[r²SCAN] amorphous indium zinc oxide with an atomic In:Zn ratio of 1:2, O atom (bonded to 1 In and 3 Zn; 2.74 Å from the defect) at an O vacancy holding one H (charge -1; as H on metal; the missing O was bonded to 4 Zn; nearest metals Zn at 1.8 Å, Zn at 1.8 Å, Zn at 2.0 Å, Zn at 2.1 Å and Zn at 2.9 Å) (remark: not checked against measurements; a learned potential made the glass; it may ionize in a larger cell; metals trap two of the electrons, and in HSE06 such forms are almost never as stable as charge +1; without the cell's charged background, about 0.2 eV higher per unit of positive charge; with the core hole its sign may differ): initial-state contribution to the O 1s binding energy shift from the average over O atoms in the defect-free film = -0.14 eV, initial-state O 1s core-level binding energy shift relative to the same atom in the defect-free structure = 0.18 eV
[r²SCAN] amorphous In-Ga-Zn oxide (In:Ga:Zn = 4:2:3), O atom (bonded to 2 In and 1 Ga; 3.21 Å from the defect) at an O vacancy holding one H (charge -1; as H on metal; the missing O was bonded to 2 In and 1 Ga; nearest metals In at 1.8 Å, In at 1.8 Å, Ga at 2.1 Å, In at 3.1 Å and Ga at 3.2 Å) (remark: not checked against measurements; a learned potential made the glass; it may ionize in a larger cell; metals trap two of the electrons, and in HSE06 such forms are almost never as stable as charge +1; without the cell's charged background, about 0.2 eV higher per unit of positive charge; with the core hole its sign may differ): initial-state contribution to the O 1s binding energy shift from the average over O atoms in the defect-free film = 0.22 eV, initial-state O 1s core-level binding energy shift relative to the same atom in the defect-free structure = -0.08 eV
[r²SCAN] amorphous Ga-Zn oxide (Ga:Zn = 5:1), O atom (bonded to 3 Ga; 2.62 Å from the defect) at interstitial H (charge +1; as a hydroxyl; nearest metals Ga at 2.4 Å, Ga at 2.4 Å, Ga at 2.6 Å, Zn at 2.7 Å and Zn at 3.1 Å) (remark: not checked against measurements; a learned potential made the glass; without the cell's charged background, about 0.2 eV higher per unit of positive charge; with the core hole its sign may differ): initial-state contribution to the O 1s binding energy shift from the average over O atoms in the defect-free film = -0.18 eV, initial-state O 1s core-level binding energy shift relative to the same atom in the defect-free structure = 0.12 eV
[r²SCAN] amorphous In-Zn oxide (In:Zn = 1:1), O atom (of a hydroxyl; neighbours Zn at 2.01 Å (which has 3 O), In at 2.17 Å (5 O); H at 1.001 Å; 1.0 Å from the defect) at an O vacancy holding two H (charge +2; as one H on metal and a hydroxyl; the missing O was bonded to 3 In and 1 Zn; nearest metals Zn at 1.8 Å, In at 2.2 Å, In at 2.3 Å, In at 2.8 Å and In at 3.0 Å) (remark: not checked against measurements; a learned potential made the glass; without the cell's charged background, about 0.2 eV higher per unit of positive charge; with the core hole its sign may differ): initial-state contribution to the O 1s binding energy shift from the average over O atoms in the defect-free film = 0.92 eV, initial-state O 1s core-level binding energy shift relative to the same atom in the defect-free structure = 1.24 eV
[r²SCAN] amorphous indium gallium oxide with an atomic In:Ga ratio of 1:5, O atom (bonded to 1 In and 2 Ga; 2.64 Å from the defect) at an O vacancy holding one H (charge -1; as H on metal; the missing O was bonded to 1 In and 2 Ga; nearest metals Ga at 1.6 Å, In at 1.7 Å, Ga at 2.2 Å, Ga at 3.3 Å and In at 3.4 Å) (remark: not checked against measurements; a learned potential made the glass; metals trap two of the electrons, and in HSE06 such forms are almost never as stable as charge +1; includes a lasting rearrangement of the glass; without the cell's charged background, about 0.2 eV higher per unit of positive charge; with the core hole its sign may differ): initial-state contribution to the O 1s binding energy shift from the average over O atoms in the defect-free film = 0.56 eV, initial-state O 1s core-level binding energy shift relative to the same atom in the defect-free structure = 0.02 eV
[r²SCAN] amorphous indium zinc oxide with an atomic In:Zn ratio of 1:3, O atom (bonded to 1 In and 3 Zn; 2.69 Å from the defect) at an O vacancy (charge +2; the missing O was bonded to 1 In and 3 Zn; nearest metals Zn at 2.3 Å, Zn at 2.3 Å, Zn at 2.5 Å, In at 2.5 Å and Zn at 3.1 Å) (remark: not checked against measurements; a learned potential made the glass; includes a lasting rearrangement of the glass; without the cell's charged background, about 0.2 eV higher per unit of positive charge; with the core hole its sign may differ): initial-state contribution to the O 1s binding energy shift from the average over O atoms in the defect-free film = 0.43 eV, initial-state O 1s core-level binding energy shift relative to the same atom in the defect-free structure = 0.45 eV
[r²SCAN] amorphous gallium zinc oxide with an atomic Ga:Zn ratio of 1:1, O atom (bonded to 1 Ga and 3 Zn; to 1 Ga and 2 Zn without the defect; 3.79 Å from the defect) at an O vacancy (charge 0; the missing O was bonded to 2 Ga and 1 Zn; nearest metals Ga at 1.7 Å, Zn at 1.9 Å, Ga at 2.9 Å, Ga at 3.0 Å and Ga at 3.6 Å) (remark: not checked against measurements; a learned potential made the glass; includes a lasting rearrangement of the glass; with the core hole its sign may differ): initial-state contribution to the O 1s binding energy shift from the average over O atoms in the defect-free film = 0.34 eV, initial-state O 1s core-level binding energy shift relative to the same atom in the defect-free structure = 0.41 eV
[r²SCAN] amorphous gallium zinc oxide with an atomic Ga:Zn ratio of 1:2, O atom (bonded to 1 Ga and 3 Zn; 3.37 Å from the defect) at interstitial H (charge -1; as a hydroxyl; nearest metals Ga at 2.3 Å, Zn at 2.4 Å, Zn at 2.6 Å, Zn at 2.7 Å and Zn at 3.0 Å) (remark: not checked against measurements; a learned potential made the glass; metals trap two of the electrons, and in HSE06 such forms are almost never as stable as charge +1; includes a lasting rearrangement of the glass; without the cell's charged background, about 0.2 eV higher per unit of positive charge; with the core hole its sign may differ): initial-state contribution to the O 1s binding energy shift from the average over O atoms in the defect-free film = 0.12 eV, initial-state O 1s core-level binding energy shift relative to the same atom in the defect-free structure = 0.03 eV
[r²SCAN] amorphous In-Ga-Zn oxide (In:Ga:Zn = 4:1:1), O atom (of a hydroxyl; neighbours In at 2.21 Å (which has 6 O), In at 2.25 Å (6 O), In at 2.30 Å (6 O); H at 1.018 Å; 1.02 Å from the defect) at interstitial H (charge +1; as a hydroxyl; nearest metals In at 2.5 Å, In at 2.6 Å, In at 2.6 Å, In at 2.7 Å and Ga at 2.8 Å) (remark: not checked against measurements; a learned potential made the glass; without the cell's charged background, about 0.2 eV higher per unit of positive charge; with the core hole its sign may differ): initial-state contribution to the O 1s binding energy shift from the average over O atoms in the defect-free film = 1.08 eV, initial-state O 1s core-level binding energy shift relative to the same atom in the defect-free structure = 1.33 eV
[r²SCAN] amorphous indium zinc oxide with an atomic In:Zn ratio of 5:1, O atom (bonded to 3 In; to 4 In without the defect; 2.51 Å from the defect) at an O vacancy (charge 0; the missing O was bonded to 3 In; nearest metals In at 1.7 Å, In at 1.8 Å, In at 2.1 Å, In at 3.5 Å and In at 3.8 Å) (remark: not checked against measurements; a learned potential made the glass; it may ionize in a larger cell; with the core hole its sign may differ): initial-state contribution to the O 1s binding energy shift from the average over O atoms in the defect-free film = -0.11 eV, initial-state O 1s core-level binding energy shift relative to the same atom in the defect-free structure = -0.22 eV
[r²SCAN] amorphous In-Ga-Zn oxide (In:Ga:Zn = 1:2:1), O atom (bonded to 3 Ga; 3.64 Å from the defect) at an O vacancy holding one H (charge -1; as H on metal; the missing O was bonded to 1 In, 1 Ga and 1 Zn; nearest metals Ga at 1.8 Å, Zn at 2.1 Å, In at 2.6 Å, Zn at 3.0 Å and Ga at 3.2 Å) (remark: not checked against measurements; a learned potential made the glass; it may ionize in a larger cell; metals trap two of the electrons, and in HSE06 such forms are almost never as stable as charge +1; without the cell's charged background, about 0.2 eV higher per unit of positive charge; with the core hole its sign may differ): initial-state contribution to the O 1s binding energy shift from the average over O atoms in the defect-free film = 0.42 eV, initial-state O 1s core-level binding energy shift relative to the same atom in the defect-free structure = -0.06 eV
[r²SCAN] amorphous indium gallium oxide with an atomic In:Ga ratio of 1:1, O atom (bonded to 2 In and 1 Ga; 3.62 Å from the defect) at an O vacancy holding one H (charge -1; as H on metal; the missing O was bonded to 2 In and 1 Ga; nearest metals Ga at 1.5 Å, In at 1.8 Å, In at 2.3 Å, Ga at 3.0 Å and Ga at 3.3 Å) (remark: not checked against measurements; a learned potential made the glass; it may ionize in a larger cell; metals trap two of the electrons, and in HSE06 such forms are almost never as stable as charge +1; without the cell's charged background, about 0.2 eV higher per unit of positive charge; with the core hole its sign may differ): initial-state contribution to the O 1s binding energy shift from the average over O atoms in the defect-free film = -0.03 eV, initial-state O 1s core-level binding energy shift relative to the same atom in the defect-free structure = -0.01 eV
[r²SCAN] amorphous InGaZnO_x (In/Ga/Zn molar ratio 1/4/1), O atom (bonded to 1 In, 2 Ga and 1 Zn; 3.94 Å from the defect) at an O vacancy holding one H (charge -1; as H on metal; the missing O was bonded to 1 In, 2 Ga and 1 Zn; nearest metals Zn at 2.1 Å, In at 2.2 Å, Ga at 2.2 Å, Ga at 2.8 Å and Zn at 3.1 Å) (remark: not checked against measurements; a learned potential made the glass; it may ionize in a larger cell; metals trap two of the electrons, and in HSE06 such forms are almost never as stable as charge +1; without the cell's charged background, about 0.2 eV higher per unit of positive charge; with the core hole its sign may differ): initial-state contribution to the O 1s binding energy shift from the average over O atoms in the defect-free film = -0.01 eV, initial-state O 1s core-level binding energy shift relative to the same atom in the defect-free structure = -0.30 eV
[r²SCAN] amorphous InGaZnO_x (In/Ga/Zn molar ratio 2/1/1), O atom (neighbours Zn at 1.96 Å (which has 4 O), In at 2.09 Å (5 O), In at 2.11 Å (7 O); 2.72 Å from the defect) at interstitial H (charge -1; as H on metal; nearest metals In at 1.8 Å, In at 1.9 Å, Zn at 2.7 Å, Zn at 3.0 Å and In at 3.2 Å) (remark: not checked against measurements; a learned potential made the glass; usually not the lowest form at this charge; without the cell's charged background, about 0.2 eV higher per unit of positive charge; with the core hole its sign may differ): initial-state contribution to the O 1s binding energy shift from the average over O atoms in the defect-free film = -0.80 eV, initial-state O 1s core-level binding energy shift relative to the same atom in the defect-free structure = -0.42 eV
[r²SCAN] amorphous InGaZnO_x (In/Ga/Zn molar ratio 5/1/3), O atom (bonded to 2 In and 2 Zn; 1.72 Å from the defect) at interstitial H (charge -1; as a hydroxyl; nearest metals In at 2.3 Å, Zn at 2.5 Å, In at 2.5 Å, In at 2.7 Å and Zn at 3.0 Å) (remark: not checked against measurements; a learned potential made the glass; metals trap two of the electrons, and in HSE06 such forms are almost never as stable as charge +1; includes a lasting rearrangement of the glass; without the cell's charged background, about 0.2 eV higher per unit of positive charge; with the core hole its sign may differ): initial-state contribution to the O 1s binding energy shift from the average over O atoms in the defect-free film = -0.02 eV, initial-state O 1s core-level binding energy shift relative to the same atom in the defect-free structure = 0.00 eV
[r²SCAN] amorphous InGaZnO_x (In/Ga/Zn molar ratio 3/1/2), O atom (bonded to 1 Ga and 3 Zn; 2.65 Å from the defect) at interstitial H (charge -1; as H on metal; nearest metals In at 1.8 Å, Zn at 2.0 Å, Ga at 2.7 Å, In at 2.8 Å and Zn at 2.9 Å) (remark: not checked against measurements; a learned potential made the glass; usually not the lowest form at this charge; includes a lasting rearrangement of the glass; without the cell's charged background, about 0.2 eV higher per unit of positive charge; with the core hole its sign may differ): initial-state contribution to the O 1s binding energy shift from the average over O atoms in the defect-free film = -0.17 eV, initial-state O 1s core-level binding energy shift relative to the same atom in the defect-free structure = 0.10 eV
[r²SCAN] amorphous InGaZnO_x (In/Ga/Zn molar ratio 2/3/1), O atom (bonded to 1 In and 2 Ga; 3.42 Å from the defect) at an O vacancy holding one H (charge +1; as H on metal; the missing O was bonded to 1 In, 2 Ga and 1 Zn; nearest metals Ga at 1.8 Å, Zn at 2.2 Å, In at 2.4 Å, Ga at 3.1 Å and Zn at 3.5 Å) (remark: not checked against measurements; a learned potential made the glass; includes a lasting rearrangement of the glass; without the cell's charged background, about 0.2 eV higher per unit of positive charge; with the core hole its sign may differ): initial-state contribution to the O 1s binding energy shift from the average over O atoms in the defect-free film = 0.20 eV, initial-state O 1s core-level binding energy shift relative to the same atom in the defect-free structure = -0.07 eV
[r²SCAN] amorphous In-Ga-Zn oxide (In:Ga:Zn = 1:1:4), O atom (bonded to 1 In and 3 Zn; 2.75 Å from the defect) at an O vacancy holding one H (charge +1; as H on metal; the missing O was bonded to 1 In and 3 Zn; nearest metals Zn at 1.8 Å, Zn at 1.8 Å, Zn at 2.0 Å, In at 2.4 Å and Ga at 3.6 Å) (remark: not checked against measurements; a learned potential made the glass; without the cell's charged background, about 0.2 eV higher per unit of positive charge; with the core hole its sign may differ): initial-state contribution to the O 1s binding energy shift from the average over O atoms in the defect-free film = -0.02 eV, initial-state O 1s core-level binding energy shift relative to the same atom in the defect-free structure = 0.26 eV
[r²SCAN] amorphous In2O3 (a-In2O3), O atom (bonded to 4 In; 2.43 Å from the defect) at an O vacancy (charge +2; the missing O was bonded to 3 In; nearest metals In at 2.3 Å, In at 2.3 Å, In at 2.6 Å, In at 3.0 Å and In at 3.5 Å) (remark: not checked against measurements; a learned potential made the glass; includes a lasting rearrangement of the glass; without the cell's charged background, about 0.2 eV higher per unit of positive charge; with the core hole its sign may differ): initial-state contribution to the O 1s binding energy shift from the average over O atoms in the defect-free film = 0.56 eV, initial-state O 1s core-level binding energy shift relative to the same atom in the defect-free structure = 0.29 eV
[r²SCAN] amorphous In-Ga-Zn oxide (In:Ga:Zn = 10:1:1), O atom (bonded to 3 In and 1 Zn; 3.02 Å from the defect) at an O vacancy with one H 3.3 Å away (charge -1; as H on metal; the missing O was bonded to 2 Ga and 1 Zn; the metals nearest to the vacant site are Ga at 1.6 Å, In at 2.0 Å, Ga at 2.2 Å, Zn at 3.3 Å and In at 3.7 Å) (remark: not checked against measurements; a learned potential made the glass; it may ionize in a larger cell; metals trap two of the electrons, and in HSE06 such forms are almost never as stable as charge +1; includes a lasting rearrangement of the glass; without the cell's charged background, about 0.2 eV higher per unit of positive charge; with the core hole its sign may differ): initial-state contribution to the O 1s binding energy shift from the average over O atoms in the defect-free film = 0.34 eV, initial-state O 1s core-level binding energy shift relative to the same atom in the defect-free structure = -0.05 eV
[r²SCAN] amorphous Ga2O3, O atom (bonded to 3 Ga; 3.40 Å from the defect) at an O vacancy (charge +2; the missing O was bonded to 3 Ga; nearest metals Ga at 1.6 Å, Ga at 2.0 Å, Ga at 2.1 Å, Ga at 3.6 Å and Ga at 3.6 Å) (remark: not checked against measurements; a learned potential made the glass; includes a lasting rearrangement of the glass; without the cell's charged background, about 0.2 eV higher per unit of positive charge; with the core hole its sign may differ): initial-state contribution to the O 1s binding energy shift from the average over O atoms in the defect-free film = -0.50 eV, initial-state O 1s core-level binding energy shift relative to the same atom in the defect-free structure = -0.16 eV
[r²SCAN] amorphous gallium zinc oxide with an atomic Ga:Zn ratio of 1:5, O atom (bonded to 3 Ga; 2.82 Å from the defect) at an O vacancy holding one H (charge -1; as H on metal; the missing O was bonded to 2 Ga and 1 Zn; nearest metals Ga at 1.6 Å, Zn at 2.0 Å, Ga at 2.9 Å, Zn at 3.0 Å and Zn at 3.3 Å) (remark: not checked against measurements; a learned potential made the glass; metals trap two of the electrons, and in HSE06 such forms are almost never as stable as charge +1; without the cell's charged background, about 0.2 eV higher per unit of positive charge; with the core hole its sign may differ): initial-state contribution to the O 1s binding energy shift from the average over O atoms in the defect-free film = 0.46 eV, initial-state O 1s core-level binding energy shift relative to the same atom in the defect-free structure = 0.13 eV
[r²SCAN] amorphous indium gallium oxide with an atomic In:Ga ratio of 3:1, O atom (bonded to 4 In; 2.47 Å from the defect) at interstitial H (charge +1; as a hydroxyl; nearest metals In at 2.4 Å, In at 2.6 Å, In at 2.6 Å, In at 2.8 Å and In at 2.9 Å) (remark: not checked against measurements; a learned potential made the glass; without the cell's charged background, about 0.2 eV higher per unit of positive charge; with the core hole its sign may differ): initial-state contribution to the O 1s binding energy shift from the average over O atoms in the defect-free film = -0.03 eV, initial-state O 1s core-level binding energy shift relative to the same atom in the defect-free structure = -0.04 eV
[r²SCAN] amorphous InGaZnO_x (In/Ga/Zn molar ratio 3/2/1), O atom (bonded to 2 In and 2 Zn; 2.66 Å from the defect) at an O vacancy holding two H (charge 0; as two H on metals; the missing O was bonded to 2 In, 1 Ga and 1 Zn; nearest metals Zn at 1.7 Å, Ga at 2.0 Å, In at 2.8 Å, In at 2.8 Å and In at 3.2 Å) (remark: not checked against measurements; a learned potential made the glass; includes a lasting rearrangement of the glass; with the core hole its sign may differ): initial-state contribution to the O 1s binding energy shift from the average over O atoms in the defect-free film = -0.19 eV, initial-state O 1s core-level binding energy shift relative to the same atom in the defect-free structure = -0.07 eV
[r²SCAN] amorphous indium gallium oxide with an atomic In:Ga ratio of 2:1, O atom (bonded to 1 In and 3 Ga; 2.68 Å from the defect) at an O vacancy holding two H (charge 0; as two H on metals; the missing O was bonded to 1 In and 2 Ga; nearest metals Ga at 2.0 Å, Ga at 2.1 Å, In at 2.4 Å, In at 2.9 Å and Ga at 3.6 Å) (remark: not checked against measurements; a learned potential made the glass; with the core hole its sign may differ): initial-state contribution to the O 1s binding energy shift from the average over O atoms in the defect-free film = 0.75 eV, initial-state O 1s core-level binding energy shift relative to the same atom in the defect-free structure = 0.02 eV
[r²SCAN] amorphous InGaZnO_x (In/Ga/Zn molar ratio 2/1/3), O atom (bonded to 2 In, 1 Ga and 1 Zn; 2.44 Å from the defect) at interstitial H (charge -1; as H on metal; nearest metals Zn at 1.9 Å, In at 1.9 Å, Zn at 2.1 Å, Zn at 2.2 Å and In at 3.4 Å) (remark: not checked against measurements; a learned potential made the glass; usually not the lowest form at this charge; includes a lasting rearrangement of the glass; without the cell's charged background, about 0.2 eV higher per unit of positive charge; with the core hole its sign may differ): initial-state contribution to the O 1s binding energy shift from the average over O atoms in the defect-free film = 0.29 eV, initial-state O 1s core-level binding energy shift relative to the same atom in the defect-free structure = -0.40 eV
[r²SCAN] amorphous gallium zinc oxide with an atomic Ga:Zn ratio of 2:1, O atom (bonded to 2 Ga and 1 Zn; 2.90 Å from the defect) at interstitial H (charge +1; as a hydroxyl; nearest metals Ga at 2.3 Å, Ga at 2.4 Å, Ga at 2.6 Å, Ga at 3.3 Å and Ga at 3.3 Å) (remark: not checked against measurements; a learned potential made the glass; without the cell's charged background, about 0.2 eV higher per unit of positive charge; with the core hole its sign may differ): initial-state contribution to the O 1s binding energy shift from the average over O atoms in the defect-free film = -0.37 eV, initial-state O 1s core-level binding energy shift relative to the same atom in the defect-free structure = -0.24 eV
[r²SCAN] amorphous InGaZnO_x (In/Ga/Zn molar ratio 5/1/6), O atom (bonded to 1 In, 1 Ga and 1 Zn; 1.81 Å from the defect) at interstitial H (charge -1; as a hydroxyl; nearest metals Zn at 2.6 Å, In at 2.7 Å, Ga at 2.8 Å, Zn at 2.8 Å and In at 2.8 Å) (remark: not checked against measurements; a learned potential made the glass; it may ionize in a larger cell; metals trap two of the electrons, and in HSE06 such forms are almost never as stable as charge +1; without the cell's charged background, about 0.2 eV higher per unit of positive charge; with the core hole its sign may differ): initial-state contribution to the O 1s binding energy shift from the average over O atoms in the defect-free film = 0.09 eV, initial-state O 1s core-level binding energy shift relative to the same atom in the defect-free structure = 0.18 eV
[r²SCAN] amorphous indium zinc oxide with an atomic In:Zn ratio of 2:1, O atom (bonded to 3 In and 1 Zn; 3.66 Å from the defect) at an O vacancy holding two H (charge 0; as two H on metals; the missing O was bonded to 1 In and 2 Zn; nearest metals Zn at 2.0 Å, In at 2.1 Å, Zn at 2.3 Å, In at 3.4 Å and In at 3.4 Å) (remark: not checked against measurements; a learned potential made the glass; with the core hole its sign may differ): initial-state contribution to the O 1s binding energy shift from the average over O atoms in the defect-free film = -0.16 eV, initial-state O 1s core-level binding energy shift relative to the same atom in the defect-free structure = -0.04 eV
[r²SCAN] amorphous InGaZnO_x (In/Ga/Zn molar ratio 3/1/1), O atom (bonded to 3 In and 1 Zn; 2.56 Å from the defect) at an O vacancy with one H 2.2 Å away (charge -1; as H on metal; the missing O was bonded to 4 In; the metals nearest to the vacant site are In at 1.8 Å, In at 2.0 Å, In at 2.4 Å, In at 2.6 Å and In at 3.7 Å) (remark: not checked against measurements; a learned potential made the glass; it may ionize in a larger cell; metals trap two of the electrons, and in HSE06 such forms are almost never as stable as charge +1; without the cell's charged background, about 0.2 eV higher per unit of positive charge; with the core hole its sign may differ): initial-state contribution to the O 1s binding energy shift from the average over O atoms in the defect-free film = 0.14 eV, initial-state O 1s core-level binding energy shift relative to the same atom in the defect-free structure = 0.21 eV
[r²SCAN] amorphous indium zinc oxide with an atomic In:Zn ratio of 1:5, O atom (bonded to 2 In and 2 Zn; 3.34 Å from the defect) at interstitial H (charge +1; as a hydroxyl; nearest metals Zn at 2.2 Å, Zn at 2.4 Å, Zn at 2.5 Å, Zn at 2.6 Å and Zn at 3.0 Å) (remark: not checked against measurements; a learned potential made the glass; includes a lasting rearrangement of the glass; without the cell's charged background, about 0.2 eV higher per unit of positive charge; with the core hole its sign may differ): initial-state contribution to the O 1s binding energy shift from the average over O atoms in the defect-free film = -0.73 eV, initial-state O 1s core-level binding energy shift relative to the same atom in the defect-free structure = 0.00 eV
[r²SCAN] amorphous InGaZnO_x (In/Ga/Zn molar ratio 1/3/2), O atom (bonded to 2 Ga and 1 Zn; 4.00 Å from the defect) at an O vacancy with one H 2.6 Å away (charge -1; as H on metal; the missing O was bonded to 1 Ga and 3 Zn; the metals nearest to the vacant site are Ga at 1.5 Å, Zn at 1.7 Å, Zn at 1.8 Å, Zn at 3.0 Å and Ga at 3.3 Å) (remark: not checked against measurements; a learned potential made the glass; metals trap two of the electrons, and in HSE06 such forms are almost never as stable as charge +1; without the cell's charged background, about 0.2 eV higher per unit of positive charge; with the core hole its sign may differ): initial-state contribution to the O 1s binding energy shift from the average over O atoms in the defect-free film = -0.01 eV, initial-state O 1s core-level binding energy shift relative to the same atom in the defect-free structure = -0.05 eV